First-principles data

- Ca-doped monoclinic Hf0.25Zr0.75O2 (P21/c) with Ca on 6.25% of cation sites and charge-compensating vacancies on 3.12% of O sites, fully relaxed Zr23Hf7Ca2O62 supercell, one special quasi-random structure: r2SCAN+rVV10 mean Born effective charge of Ca 2.55 e, mean Born effective charge of Zr 5.20 e, mean Born effective charge of Hf 5.19 e, mean Born effective charge of O -2.60 e
- baddeleyite (ZrO2), Pd substitutional on Zr, charge -3, spin 1/2, about C1 symmetry, nucleus: Pd with 4 O at 2.09 to 2.26 Å, part of the defect and with the most spin: DD-PBE0 on HSE06 geometries net spin on the atom (in its Voronoi cell) 0.754 electrons
- V at the Cu(111)/TiN(111) coincidence interface with N-terminated TiN, areal solute density 1/0.66 nm⁻², commensurate 4:3 surface cells, θ = 30°, ε(TiN) = -2.4%, -2.4%: r²SCAN (remark: this method missed its lab check; an idealized interface, with no sites tried inside the TiN; the two sides sheared, so it depends on the coverage) Rice-Wang change in the work of separation per solute atom (negative if embrittling) (solute on the TiN fracture surface) -1.44 eV, change in the work of separation per area (solute on the TiN fracture surface) -0.35 J/m²
- pristine (110) face of NiAl, ordered monolayer of the phosphonic acid C2H7O3P (R-PO(OH)2 → RPO3H* + ½ H2, R = ethyl), areal density 3.46 nm⁻², 2-molecule supercell: BEEF-vdW on rev-vdW-DF2 geometries (remark: this kind of calculation missed its lab check; such changes were mostly too negative) change in work function on coating -1.66 eV
- gas-phase ligand exchange between RuCl4 and Si2H6 to form RuHCl3 and SiH3SiH2Cl: PW6B95-D3(BJ)//ωB97X-D3(BJ) (remark: not checked against measurements; a ground state's spin is unsure) reaction enthalpy at 298 K -61.9 kJ/mol
- non-crystalline In–Ga–Zn oxide with [In]:[Ga]:[Zn] = 1:3:6, Zn atom (bonded to 4 O; 3.61 Å from the defect) at interstitial H (charge -1; as H on metal; nearest metals Zn at 1.6 Å, In at 2.2 Å, Zn at 2.6 Å, Ga at 2.7 Å and Ga at 3.1 Å): r²SCAN (remark: such values missed their lab check; a learned potential made the glass; usually not the lowest form at this charge; includes a lasting rearrangement of the glass) quadrupole coupling C_Q of ⁶⁷Zn 21.4 MHz, field-gradient asymmetry η 0.40
- AlCl3 adsorbate on the Al3Sc(111) slab with mixed Al–Sc termination and a pre-existing I adlayer of 5.2 atoms/nm², surface cell area 1.16 nm²: optB88-vdW//rev-vdW-DF2 (remark: the same calculation in rev-vdW-DF2 missed its lab check on clean surfaces; it binds differently on the clean surface) change in adsorption energy from the clean surface (positive if weaker) 0.73 eV
- clean Ge(111) 2×2 surface with Ge adatoms, reaction GeH3CH3(g) → GeH2CH3* + H* (dissociative adsorption; GeH2CH3 goes to the Ge rest atom and H to the Ge adatom) at an adatom and the nearest rest atom (bare Ge and bare Ge), 1.66 nm² surface cell: RPBE//r2SCAN+rVV10 (remark: not checked against measurements) adsorption energy before reaction (negative if bound) 0.18 eV, reaction energy (from the separated reactants to the product) -0.30 eV
- surface reaction SiH2I2(ads) → SiHI2(ads) + H(ads) on Ni/Si-terminated NiSi(111) initially covered with 6.9 Cl adatoms per nm², surface cell area 1.16 nm²: RPBE//rev-vdW-DF2 energy of the transition state relative to the gas-phase reactant 2.02 eV
- bare, unpassivated (100) TiN, Si atom (in SiH3; bonded to 3 H, and to 2 Ti of the surface) of the adsorbed product of the step SiH3(NiPr2) → SiH3* + NiPr2*, adsorbed at a surface density of 0.86 × 10¹⁴ per cm²: r2SCAN ΔSCF on r2SCAN+rVV10 geometries (remark: not checked against measurements; the product may have lower forms) core-level Si 2p3/2 binding-energy shift (relative to Si bonded to 3 H and N in gaseous SiH3(NiPr2), after adding the adsorbate-free surface's work function) -3.85 eV, initial-state part of the Si 2p3/2 shift (relative to Si bonded to 3 H and N in gaseous SiH3(NiPr2), after adding the adsorbate-free surface's work function) -1.18 eV, final-state (screening) part of the Si 2p3/2 shift (relative to Si bonded to 3 H and N in gaseous SiH3(NiPr2), after adding the adsorbate-free surface's work function) -2.67 eV
- α-cristobalite SiO2(101) slab with single (Q3) silanols at a coverage of 4.9 nm⁻², surface O atom (bonded to Si, and to Cu of the adsorbate; 0.3 Å below the adsorbate-free surface's top heavy atom) beside the adsorbed product of the step O-Cu(hfac)* + N2H4 → O-Cu(NHNH2)* + Hhfac (earlier: Cu(hfac)2 binds at O-H and loses hfac as Hhfac), adsorbed at a surface density of 0.61 × 10¹⁴ per cm²: PBEsol ΔSCF on r2SCAN+rVV10 geometries (remark: its lab check passed, but had no case like this; the product may have lower forms) core-level O 1s binding energy (from the vacuum level of the adsorbate-free surface, calibrated to one measured line) 536.64 eV, core-level O 1s binding-energy shift (relative to the substrate's own line) -1.31 eV
- clean (110) surface of tantalum, O atom (bonded to 3 Ta of the surface; one of 2 alike) of reacted O2 (split into 2 × O (on Ta)), adsorbed at a surface density of 0.81 × 10¹⁴ per cm²: PBEsol ΔSCF on r2SCAN+rVV10 geometries (remark: not checked against measurements; other products may be lower) core-level O 1s binding-energy shift (relative to O bonded to 2 H in gaseous H2O, after adding the adsorbate-free surface's work function) -4.21 eV
- calcium and tin co-doped AlN, rocksalt phase, at 4.17% and 4.17% of the cation sites, respectively, fully relaxed Al44Ca2Sn2N48 supercell, one special quasi-random structure: r2SCAN+rVV10 mean Bader charge of Al 2.54 e, mean Bader charge of Sn 2.28 e, mean Bader charge of Ca 1.37 e, mean Bader charge of N -2.48 e
- the first transition state in the aqueous cleavage of the Si-N bond of Si(OSiH3)3-NHSiH3 (a cluster model of silicon oxynitride) by F⁻ with NH4⁺, 3 further explicit waters, etchant at 1 mol/L, its parts already together, associative path; at this point: Si-F forms: ωB97M-V/SMD//B3LYP-D4 Si-N Wiberg bond order (bond to the leaving group) 0.76, intrinsic atomic orbital charge on the central Si 1.85 e, intrinsic atomic orbital charge on the leaving N -1.17 e, Si-F Wiberg bond order (forming bond) 0.16
- anatase (TiO2), N substitutional on O, net magnetization 0 μB (q = +1), 1 μB (q = 0), metastable geometry for q = +1: DD-r2SCAN (remark: one charge is never the lowest (negative U); a lower electronic state was found; such values missed their lab check) relaxation energy (charge +1, from the geometry of charge 0) 0.81 eV, Huang Rhys factor (charge +1, from the geometry of charge 0) 16, effective phonon energy (charge +1, along the +1/0 configuration coordinate) 41 meV, relaxation energy (charge 0, from the geometry of charge +1) 0.99 eV, Huang Rhys factor (charge 0, from the geometry of charge +1) 18, effective phonon energy (charge 0, along the +1/0 configuration coordinate) 48 meV
- H at the coincidence interface of Cu(111) with two sheets of 2H-MoS2, one solute atom per 1.04 nm², matched at 19:12 surface cells, rotated by 6.6°, MoS2 strained by -0.2% and -0.2%: rev-vdW-DF2 (remark: the same calculation in r2SCAN missed its lab check; an idealized interface, with no sites tried inside the MoS2; includes a transfer of charge that parted faces wouldn't have) Rice-Wang change in the work of separation per solute atom (negative if embrittling) (solute on the MoS2 fracture surface) 1.25 eV
- the first transition state in the aqueous cleavage of the Si-Ge bond of SiH(GeH3)2-GeH3 (a cluster model of SiGe) by OH⁻ with N(CH3)4⁺, 3 further explicit waters, etchant at 1 mol/L, its parts already together, associative path; at this point: Si-O forms: B3LYP-D4/C-PCM Si-Ge distance (bond to the leaving group) 2.384 Å, magnitude of the imaginary frequency 118 cm-1, Si-O distance (forming bond) 2.418 Å, angle between the forming bond and the bond to the leaving group 82 degrees
- a Ga vacancy near the interface of pseudomorphic Al0.5Ga0.5N on GaN(0001), 6.2 Å into the GaN from interface 1, the Ga face, (0001), of GaN against Al0.5Ga0.5N, at a site bonded to 4 N: HSE06 (remark: one site in one model; the defect moves or rebonds away from this site) net spin moment (charge state +3) 0.00 μB, shortest distance across the vacancy, N-N (charge state +3) 1.53 Å
- H_i defect in amorphous In-Ga-Mg oxide, cation ratio In:Ga:Mg = 1:1:1, -1 charge state, OH with O bonded to In (2.10 Å) and Mg×2 (2.10/2.32 Å), d(H···O) = 2.04 Å to the next O: r²SCAN (remark: a learned potential made the glass; this method's wavenumbers just missed their lab check) harmonic O-H stretch wavenumber 3617 cm-1, O-H bond length 0.971 Å, Bader charge of H 0.59 e
- gas-phase reaction SiH2Cl2 + H2 → SiH3Cl + HCl: r2SCAN-D4//ωB97X-D3(BJ) (remark: the same calculation in ωB97M-V missed its lab check on activation energies) activation enthalpy at 298 K (from separated reactants, singlet path) 202.0 kJ/mol
- wurtzite GaN (P63mc), In on Ga's site next to a vacancy of N, in its lowest form at each charge: HSE06 (remark: not checked against measurements) relaxation volume (charge +2, Fermi level at the valence band top) 10.8 Å³, relaxation volume (charge +2, Fermi level at the conduction band bottom) 23.0 Å³, slope of the formation energy with tensile biaxial strain in the (001) plane (charge +2, Fermi level at the valence band top) -240 meV/%, slope of the formation energy with tensile strain under uniaxial stress along [100] (charge +2, Fermi level at the valence band top, minimum over orientations) -107 meV/%, slope of the formation energy with tensile strain under uniaxial stress along [100] (charge +2, Fermi level at the valence band top, maximum over orientations) -69 meV/%
- interstitial C near the SiO2/4H-SiC interfaces on both polar faces (model 3), Si-face (0001) 4H-SiC/a-SiO2 interface 1, 4.9 Å on the SiO2 side, bonded to 1 O + 1 Si in the +2 state and to 1 O + 2 Si in the -1 state: HSE06 (remark: one site in one model; includes a wider rearrangement of the stack; the defect moves or rebonds away from this site; not converged with the cell's size; its depth differs with its charge; this method missed its lab check) effective correlation energy U (charge +1) -0.49 eV
- clean (111) surface of iridium, surface Ir atom (bonded to 9 Ir, and to Si of the adsorbate; 0.1 Å above the adsorbate-free surface's top heavy atom) beside intact adsorbed SiH3, adsorbed at a surface density of 0.98 × 10¹⁴ per cm²: r2SCAN on r2SCAN+rVV10 geometries (remark: at best metastable, as a reacted form is lower) Bader charge of Ir (ground state) -0.57 e, Bader charge of Ir (with the core hole, counting its charge) -0.69 e
- c-In2O3, complex formed by a Ti substitutional on In and a N substitutional on O, charge +1, spin 1/2, on the In site with 6 O at a mean 2.19 Å, about C1 symmetry, nucleus: In with 5 O at 2.14 to 2.22 Å and 1 N at 2.21 Å, 2.21 Å from the atom with the most spin: DD-PBE0 on HSE06 geometries (remark: this charge is never the stable one) quadrupole coupling eQVzz/h of ¹¹⁵In 117 MHz, net spin on the atom (in its Voronoi cell) -0.005 electrons